Computed values

Crystal, Symmetry, Case, Theory, Result, experiment
AlTiNS2, Cm, -, r²SCAN+rVV10, volumetric mass density 3.26 g/cm³; formation energy ΔEcp relative to the most competing phases 66 meV per atom; cohesive energy (E_coh) 5.44 eV/atom; total DOS at the Fermi energy 0.06 per eV per atom, -
Al3O4, #194, -, r²SCAN, volumetric mass density 3.27 g/cm³; formation energy ΔEcp relative to the most competing phases 144 meV per atom; cohesive energy (E_coh) 6.17 eV/atom, -
CrFeGe, #129, nonmagnetic calculation, r²SCAN, volumetric mass density 8.08 g/cm³; cohesive energy (E_coh) 3.63 eV/atom; total DOS at the Fermi energy 1.576 per eV per atom, -
Be2Cd3O5, #139, -, r²SCAN, volumetric mass density 7.04 g/cm³; formation energy ΔEcp relative to the most competing phases 265 meV per atom; cohesive energy (E_coh) 4.18 eV/atom; total DOS at the Fermi energy 0.04 per eV per atom, -
Ga2Ir2Th3, #71, -, r²SCANh, volumetric mass density 12.51 g/cm³; formation energy ΔEcp relative to the most competing phases 71 meV per atom, -
Fe3GeO6, #8, -, r²SCAN+U, volumetric mass density 4.98 g/cm³; formation energy ΔEcp relative to the most competing phases 62 meV per atom, -
Bi2Hg3P4, #6, -, r²SCAN+rVV10, volumetric mass density 8.27 g/cm³; formation energy ΔEcp relative to the most competing phases 44 meV per atom; cohesive energy (E_coh) 2.35 eV/atom; total DOS at the Fermi energy 0.09 per eV per atom, -
Bi3NbO5, P-1, -, r²SCAN+rVV10, volumetric mass density 8.23 g/cm³; formation energy ΔEcp relative to the most competing phases 51 meV per atom; cohesive energy (E_coh) 4.96 eV/atom, -
FeRuSiTa, #216, -, r²SCAN, volumetric mass density 11.28 g/cm³; formation energy ΔEcp relative to the most competing phases 115 meV per atom; cohesive energy (E_coh) 6.31 eV/atom; total DOS at the Fermi energy 0.33 per eV per atom, -
AsLi3, #194, -, SCAN, volumetric mass density 2.51 g/cm³, density 2.42 g/cm³ (Na3As type)
Br2Co, #58, -, r²SCAN+rVV10, volumetric mass density 5.23 g/cm³; formation energy ΔEcp relative to the most competing phases 55 meV per atom; cohesive energy (E_coh) 3.22 eV/atom, "Br2Co (P-3m1): cohesive energy 2.99 eV per atom (heats of formation); Br2Co (hexagonal, P-3m1): density 4.91 g/cm³ (298 K)"
Se7WZr2, #11, -, r²SCAN+rVV10, volumetric mass density 6.22 g/cm³; formation energy ΔEcp relative to the most competing phases 49 meV per atom; cohesive energy (E_coh) 5.03 eV/atom, -
F4Ti, #14, -, r²SCAN+rVV10, volumetric mass density 3.32 g/cm³; cohesive energy (E_coh) 5.34 eV/atom, "F4Ti (Pnma): density 2.8 g/cm³ (298 K), cohesive energy 5.06 eV per atom (heats of formation)"
Hg2O3Zn, #9, -, r²SCAN+rVV10, volumetric mass density 9.63 g/cm³; formation energy ΔEcp relative to the most competing phases 57 meV per atom; cohesive energy (E_coh) 2.75 eV/atom, -
Ge2P4Si, #148, -, r²SCAN+rVV10, volumetric mass density 3.85 g/cm³; formation energy ΔEcp relative to the most competing phases 31 meV per atom; cohesive energy (E_coh) 3.93 eV/atom, -
BiMnF6, P21/m, -, r²SCAN+U+rVV10, volumetric mass density 6.05 g/cm³; formation energy ΔEcp relative to the most competing phases 23 meV per atom, -
Co3N5W, #156, -, r²SCAN, volumetric mass density 8.23 g/cm³; formation energy ΔEcp relative to the most competing phases 151 meV per atom; cohesive energy (E_coh) 5.13 eV/atom; total DOS at the Fermi energy 0.37 per eV per atom, -
Ge3PbRb8S12, #8, -, r²SCAN+rVV10, volumetric mass density 3.35 g/cm³; formation energy ΔEcp relative to the most competing phases 31 meV per atom; cohesive energy (E_coh) 3.52 eV/atom, -
CuGe3MgN5, #4, -, r²SCAN+rVV10, volumetric mass density 5.52 g/cm³; formation energy ΔEcp relative to the most competing phases 60 meV per atom; cohesive energy (E_coh) 4.57 eV/atom, -
Ag2O4SiZn, #7, -, r²SCAN, volumetric mass density 5.97 g/cm³; formation energy ΔEcp relative to the most competing phases 15 meV per atom; cohesive energy (E_coh) 4.51 eV/atom, -
GeO5SiZn, #54, -, r²SCAN, volumetric mass density 4.51 g/cm³; formation energy ΔEcp relative to the most competing phases 91 meV per atom; cohesive energy (E_coh) 5.18 eV/atom, -
La4AsO2, R-3m, -, r²SCAN+rVV10, volumetric mass density 5.71 g/cm³; formation energy ΔEcp relative to the most competing phases 125 meV per atom; cohesive energy (E_coh) 5.86 eV/atom; total DOS at the Fermi energy 0.52 per eV per atom, -
La2S3, #167, -, r²SCAN+rVV10, volumetric mass density 4.23 g/cm³; cohesive energy (E_coh) 5.97 eV/atom, "La2S3 (phase not stated): density 4.911 g/cm³, cohesive energy 683.6 kcal/mol"
O5RuV, #129, -, r²SCAN+rVV10, volumetric mass density 4.37 g/cm³; formation energy ΔEcp relative to the most competing phases 265 meV per atom; cohesive energy (E_coh) 5.22 eV/atom; total DOS at the Fermi energy 0.40 per eV per atom, -